DFT results

| Crystal | Symmetry | System | Method | Calculated largest gap near EF [eV] | Calculated highest occupied to lowest unoccupied eigenvalue gap [eV] |
|---|---|---|---|---|---|
| monoclinic KMgAgSe2 | C2/m, No. 12 | calcium on the magnesium site (CaMg), 1 in 6 | GGA-PBEsol | 1.903 | 1.903 |
| trigonal RbTlZn2Sb2 | P-3m1, No. 164 | neutral zinc vacancy (VZn), 24-atom cell | B3LYP | 0.582 | 0.000 |